Computed values

amorphous In-Ga oxide (In:Ga = 1:2), O atom (neighbours Ga at 1.84 Å (which has 4 O), Ga at 1.85 Å (4 O), In at 2.20 Å (4 O); 3.03 Å from the defect) at an O vacancy (charge +1; the missing O was bonded to 1 In and 2 Ga; nearest metals Ga at 1.7 Å, In at 2.1 Å, Ga at 2.5 Å, In at 3.1 Å and Ga at 3.6 Å) / r²SCAN (remark: a learned potential made the glass; this form is never the stable one in HSE06) / integrated s spin density within the atom's PAW sphere: 0.009 electrons / p-electron spin moment of the atom within its PAW sphere: 0.065 electrons
TiN(111) with a full O layer on the sites of the next N layer and one third of the O terminated by H, versus amorphous SiO₂ (4.1 OH/nm²), initial uptake of tricarbonyl(1,3-cyclohexadiene)ruthenium with no inhibitor, precursor partial pressure 10 Pa / transition-state theory on rev-vdW-DF2//r2SCAN+rVV10 (no better than guessing on published processes) (remark: this method missed its lab check on sticking probabilities; first steps on ideal surfaces, not a film's selectivity; one patch of a glass that a learned potential made; the limits are for a further step that takes 1 s or no time; the slab has a lower form; this approach missed its lab check on selectivity; uptake on SiO2 may be too low) / log₁₀ of uptake rate on oxidized TiN over SiO₂ (lower limit, 150 °C): -10.5 / log₁₀ of uptake rate on oxidized TiN over SiO₂ (lower limit, 250 °C): -8.1 / log₁₀ of uptake rate on oxidized TiN over SiO₂ (lower limit, 350 °C): -6.5 / upper bound of the log10 uptake-rate ratio of oxidised TiN to SiO₂ at 150 °C: -1.2 / upper bound of the log10 uptake-rate ratio of oxidised TiN to SiO₂ at 250 °C: 1.2 / upper bound of the log10 uptake-rate ratio of oxidised TiN to SiO₂ at 350 °C: 1.1
clean amorphous InGaZnO₄, O atom (in C2H3O2; bonded to C, and to In of the surface) of reacted acetic acid (split into C2H3O2 (on In and Zn) and H (on O)), adsorption density 0.86 nm⁻² / r2SCAN+rVV10 (remark: one small patch, and a learned potential made the glass; other products may be lower) / bond distance R(O–C): 1.26 Å / O(adsorbate)-In(surface) bond distance: 2.21 Å / Δz above the uppermost heavy atom of the adsorbate-free surface: 0.4 Å
dysprosium(III) oxide [No. 206], substitutional molybdenum on the dysprosium site (MoDy), site 8a, first shell 6 × O at 2.28 Å on average, μi = μi(elemental) / rev-vdW-DF2 with HSE06 band edges (remark: the guest's 4f shell is frozen; not checked against measurements) / defect formation energy at mid-gap: 4.68 eV / defect charge state q (EF at midgap): 2 e
h-BN [P63/mmc], B on N's site next to interstitial H, at the measured lattice, charge -1, Cs symmetry, atom: the defect's H, with 2 B as neighbours / r²SCAN / Einstein frequency along the stiffest axis (all other atoms fixed): 2426 1/cm / Einstein wavenumber along the intermediate principal axis (all other atoms fixed): 892 1/cm / Einstein wavenumber along the softest principal axis (all other atoms fixed): 755 1/cm
gaseous FeF, name: iron monofluoride / ωB97M-V//ωB97X-D3(BJ) (remark: not checked against measurements) / first VDE of the corresponding monoanion: 1.57 eV
product complex of the gas-phase silylation Mo(N(CH3)2)4 + SiH4 → Mo(N(CH3)2)3(SiH3) + HN(CH3)2, spin-zero state / PW6B95-D3(BJ)//ωB97X-D3(BJ) (remark: not checked against measurements) / H(298 K) − ΣH(free reactants, 298 K): 20.0 kJ mol⁻¹
amorphous Si₃N₄ with surface densities of 4.3 NH₂ and 4.3 NH per nm², reaction NH2* + BuNH2 → C4H10N* + NH3 (BuNH2 = butylamine), supercell area 1.16 nm², p_gas = 10 Pa / transition-state theory on ωB97M-V//r2SCAN+rVV10 (remark: r2SCAN+rVV10 missed its lab check on sticking probabilities; a higher saddle may lie on the way; its edge-sharing tetrahedra may be unusually reactive; one patch of a glass that a learned potential made; the slab has a lower form; with estimated vibrations) / lg(k/s⁻¹) for the reaction starting from the adsorbed state, 250 °C: -4.8
O vacancy holding one H in amorphous In-Zn oxide (In:Zn = 1:2) / DD-PBE0 (remark: a learned potential made the glass; not checked against measurements; some of its traps are shallow in r2SCAN, and may ionise in a larger cell) / standard deviation over sites of the Fermi level at which charge states +1 and -1 have equal formation energy: 0.26 eV / standard deviation of the (+1/-1) charge transition level over sites, after any downhill hop in each charge state: 0.24 eV
gas-phase ion-pair formation e⁻ + SiMe3F → SiMe2F⁺ + CH3⁻ + e⁻ / PBE0-D3(BJ)//ωB97X-D3(BJ) (remark: not checked against measurements) / Eth (thermochemical, 0 K): 10.77 eV
HNMe2 adsorbed on fluorinated monoclinic ZrO2(-111), with 18.0 F per nm², molecular adsorption, coverage 0.75 nm⁻² / r2SCAN+rVV10 (remark: not checked against measurements; the surface is metastable, as it has a lower form; a bond of the surface opens) / adsorption energy (negative if bound): -1.39 eV
Hf₀.₅Zr₀.₅O₂ (Pca2₁), (111) film with εxx = εyy = +1% in the film plane, one Hf₁₆Zr₁₆O₆₄ SQS supercell, homogeneous reversal, former spacer layers carrying the polarization afterwards and former polar layers acting as spacers / r2SCAN+rVV10 (remark: another path to the same state is lower) / transition-state cell volume normalized per cation site: 35.56 Å^3 / calculated band-gap energy (at the transition state): 5.1 eV
amorphous 3:1:1 indium-gallium-zinc oxide, O atom (bonded to 4 In; 3.77 Å from the defect) at interstitial H (charge +1; as a hydroxyl; nearest metals Ga at 2.5 Å, Zn at 2.6 Å, In at 2.7 Å, In at 2.9 Å and In at 3.1 Å) / HSE06 on r2SCAN geometries (remark: such values missed their lab check; a learned potential made the glass) / NQCC C_Q for ¹⁷O: -2.30 MHz
H/Si(001)-(2×1), band of the Si-H stretch of SiH bonded to three Si (one mode per cell) at the reacting site after the step BH3(g) + H* → BH2* + H2(g) (at a surface Ge atom next to Si), in-plane cell area of 2.4 nm² / GGA-PBEsol (remark: not checked against measurements; the product may have lower forms; rough, from few k-points) / IR intensity per cell summed over both in-plane directions: 13 km/mol
amorphous indium-gallium oxide (1:5 In:Ga), 12 O atoms (those within 4 Å of the defect) at an O vacancy (charge +2; the missing O was bonded to 3 Ga; nearest metals Ga at 2.0 Å, Ga at 2.1 Å, Ga at 2.5 Å, In at 3.0 Å and Ga at 3.3 Å) / r²SCAN (remark: not checked against measurements; a learned potential made the glass; without the cell's charged background, about 0.2 eV higher per unit of positive charge) / mean O 1s binding energy shift in the initial-state approximation, relative to the same atoms without the defect: 0.22 eV
an isolated pair of neutral Ti and Ni atoms, lowest electronic state found, positive if the Ni end is positive / scalar-relativistic r2SCAN / electric dipole moment at an internuclear distance of 1.1 Å: -3.91 D / electric dipole moment at an internuclear distance of 1.2 Å: -3.87 D / electric dipole moment at an internuclear distance of 1.3 Å: -0.86 D / electric dipole moment at an internuclear distance of 1.4 Å: -0.92 D / electric dipole moment at an internuclear distance of 1.5 Å: -1.04 D / electric dipole moment at an internuclear distance of 1.6 Å: -1.19 D
one Ar atom on free-standing pristine monolayer 1H-MoS2, at the transition state for passing through / r2SCAN+rVV10 / max. harmonic vib. freq. of the guest (frozen host): 484 1/cm / 2nd highest harmonic wavenumber of the guest with the sheet frozen: 481 1/cm / real wavenumber along the path with the sheet held still: 221 cm-1
Mo on Hf's site in a stack of monoclinic HfO2(010) between Mo(110) electrodes with 5.6 more O per nm², in the m-HfO₂ dielectric, 3.2 Å from the terminating plane of the electrode at interface 1, first shell of 7 O, density per area 9.4×10¹³ cm⁻² / GGA-PBEsol (remark: one site in one model) / number of electrons transferred from the defect to the electrode (Bader): 0.04 / atoms-in-molecules (AIM) net charge on the molybdenum atom: 2.20 e
decomposition of surface-bound SiH₃CH₂CHCH₂ to surface-bound CH₂CHCH₂ and SiH₃ on silicon-terminated NiSi₂(111) / rev-vdW-DF2 / dTS(C-Si), breaking bond: 2.07 Å / abs(ν_imag) at the TS, rigid slab: 217 1/cm / Q_ads^TS (Bader, net): -0.36 e / ZPE difference between transition state and initial state: -0.07 eV
clean (111) surface of aluminum, F atom (bonded to Al of the surface) of adsorbed atomic F, adsorption density 0.91 nm⁻² / r2SCAN+rVV10 / F(adsorbate)-Al(surface) bond distance: 1.68 Å / Δz above the uppermost heavy atom of the adsorbate-free surface: 2.1 Å
w-ZnO:Ca with Ca at 4.17% of cation sites, stress-free, single Zn₄₆Ca₂O₄₈ special quasirandom structure, lowest-barrier path found without constraints for polarization reversal in 48 formula units / LDA (remark: not checked against measurements) / barrier height for polarization switching: 61.2 meV per formula unit
AlH₂–acac bond cleavage in AlH₂(acac)*, leaving AlH₂* and acac*, on Ir(111), acac: acetylacetonate / rev-vdW-DF2 (remark: this method puts whole depositions too far uphill; a bond is so stretched that an adsorbate may be little more than its pieces) / ΔE_rxn (species adsorbed separately): 1.45 eV
rock-salt magnesium monoxide, substitutional technetium on the magnesium site (TcMg), ground-state configuration in each charge state / r²SCAN (remark: the supercell may bias an open shell's anisotropy; not checked against measurements) / (dE_f/dε_∥)_min over orientations, (001) biaxial strain, tension positive, q = +1, EF = E_VBM: -67 meV/% / (dE_f/dε_∥)_max over orientations, (001) biaxial strain, tension positive, q = +1, EF = E_VBM: -38 meV/% / strain sensitivity of the defect formation energy under [110] uniaxial tensile stress, signed minimum over orientations (q = +1, Fermi level at VBM): -32 meV/% / maximum strain derivative of the defect formation energy over orientations, uniaxial tension along [110], charge state +1, Fermi level at the VBM: -18 meV/%
the aqueous cleavage of the Ti-N bond of Ti(OH)3-NHTi(OH)3 (a cluster model of the oxidised surface of a nitride of Ti) by HBr, 3 further explicit waters, etchant at 1 mol/L, its parts already together, a path on which the metal first binds the new group / r2SCAN-D4/SMD//B3LYP-D4 (remark: this method missed its lab check; the change with temperature is unreliable; the metal has fewer neighbors than in many solids, so may react far more easily than its film; the metal may hold too few waters; ωB97M-V's barriers on metals are below measured ones; forms with a further bridge, which can be much lower, were left out) / per-bond log10 TST rate (rate in s⁻¹) for 1 M preassociated etchant at T = 80 °C: 7.4
Sc3SnC [Pm-3m], r2SCAN structure / HSE06 / Sharvin conductance per unit area through the (001) plane: 0.411 ×10¹⁵ S/m² / Sharvin conductance per unit area through the (110) plane: 0.360 ×10¹⁵ S/m² / Sharvin conductance per unit area through the (111) plane: 0.364 ×10¹⁵ S/m²
2H-MoSe2 [P63/mmc], La on Mo's site / HSE06 / closest lanthanum–selenium distance, charge state -3: 2.79 Å / off-centre displacement of the La atom at charge -3: 0.01 Å
the aqueous conversion of [Mn(SO4)(H2O)5] (octahedral, sextet, ligand bound by 1 sulfuryl O) to [Mn(SO4)(H2O)4] (octahedral, sextet, ligand bound by 2 sulfuryl O), balanced by liquid water; ligand, in any protonation state: sulfate / PBE0-D3(BJ)/SMD//B3LYP-D4 with no outer waters (remark: not checked against measurements) / Gibbs energy change under standard-state conditions at 25 °C: 10.3 kJ mol⁻¹
the gas-phase dissociative electron attachment e⁻ + AsS2 → AsS + S⁻ / ωB97M-V//ωB97X-D3(BJ) (remark: not checked against measurements) / Eth (thermochemical, 0 K): 0.39 eV
a-SiO₂ with 4.1 Si-CH₃ groups/nm², etch step (*O)2Si(CH3)2 + HCl(g) → (*O)SiCl(CH3)2 + *OH (HCl breaking the Si-O back bond), site: Si, initial bonds: O 1.64 Å, O 1.65 Å, C 1.84 Å, C 1.85 Å, bond broken: 1.65 Å, cell area: 1.45 nm² / HSE06-D3(BJ)//r2SCAN+rVV10 (remark: not checked against measurements; one patch of a glass that a learned potential made; one site of one small amorphous model) / energy of adsorption before reaction (negative = favourable): -0.33 eV / reaction energy E_rxn of product formation at the best site located, referenced to infinitely separated reactants: -0.82 eV
Cu(acac)2* + O* → Cu(CH₃C(O)CHC(CH₂)O)(acac)* + OH* on Cu(111), acac: acetylacetonate / RPBE//rev-vdW-DF2 (remark: this method puts whole depositions too far uphill) / ΔE_rxn (species adsorbed separately): 0.02 eV
C₂H₄ adsorbed on Rh(111) with an C precoverage of 4.0 nm⁻², in-plane cell area 1.01 nm² / optB88-vdW//rev-vdW-DF2 (remark: the same calculation in rev-vdW-DF2 missed its lab check on clean surfaces) / adsorption energy E_ads (negative = bound): -1.11 eV / adsorption energy penalty vs. the clean surface (positive = weaker binding): 0.11 eV
ZrO₂:Gd,Sc (P21/c monoclinic), Gd on 6.25% and Sc on 6.25% of cation sites, compensating vacancies on 3.12% of O sites, zero stress, one Zr₂₈Gd₂Sc₂O₆₂ special quasirandom structure (SQS) / r2SCAN+rVV10 / Q_Bader(Gd), mean: 2.21 e / Q_Bader(Zr), mean: 2.68 e / Q_Bader(Sc), mean: 2.11 e / Q_Bader(O), mean: -1.35 e